Calculated properties

non-polar orthorhombic (Pbcn) HfO2 with In on 12.5% of the cation sites and Ta on 12.5% of the cation sites, stress-free, one quasi-random Hf24In4Ta4O64 cell by LDA (remark: not checked against measurements) -> theoretical Eg (counting any defect levels) 3.95 eV
P21/c ZrO2 with 6.25% of the cations replaced by Y and 6.25% by Ta, εxx = εyy = 0% referred to the polar phase's (001) plane, this phase's own lowest-energy orientation, one SQS realization, Zr28Y2Ta2O64 by r²SCAN (remark: not checked against measurements) -> theoretical Eg (counting any defect levels) 4.06 eV
polar o-HfO2 with 6.25% of the cations replaced by Al and 1.56% of the O sites left vacant as compensation, ε = -1% (biaxial), (001) film, Hf30Al2O63 SQS supercell, uniform P reversal, oxygen moving across the cation planes via a Pbcm structure by HSE06 on r²SCAN+rVV10 geometries -> theoretical Eg (at the transition state) 5.14 eV
wurtzite-type ZnO with sodium substituted on 4.17% and yttrium on 4.17% of the cation sites, 0 GPa, Zn44Na2Y2O48 quasirandom supercell, single configuration by HSE (remark: this method missed its lab check) -> theoretical Eg (counting any defect levels) 2.61 eV
monoclinic (P21/c) Hf0.5Zr0.5O2 with Ga on 6.25% of the cation sites and compensating vacancies on 1.56% of the O sites, stress-free, one quasi-random Hf15Zr15Ga2O63 cell by r²SCAN (remark: not checked against measurements) -> theoretical Eg (counting any defect levels) 4.25 eV
layered hexagonal phase of AlN with a scandium cation fraction of 50%, constrained to stay flat, 0 GPa, Al24Sc24N48 quasirandom supercell, single configuration by r²SCAN (remark: the same calculation in HSE06 missed its lab check) -> theoretical Eg (counting any defect levels) 1.43 eV
sphalerite-type AlN with Ca and Zr occupying 16.7% and 16.7% of the cation sublattice, respectively, 0 GPa, Al32Ca8Zr8N48 quasirandom supercell, single configuration by r²SCAN (remark: the same calculation in HSE06 missed its lab check) -> theoretical Eg (counting any defect levels) 2.10 eV
La-doped rutile TiO2 with 2 La replacing Ti and 1 O vacancy per 12 formula units, lowest-energy configuration found, zero stress, space group P1 by GGA-PBEsol (remark: not checked against measurements; the rutile cell is probably only metastable; the rutile cell is partly reconstructed; the rutile cell can't hold a distortion that may lower it) -> theoretical Eg 2.41 eV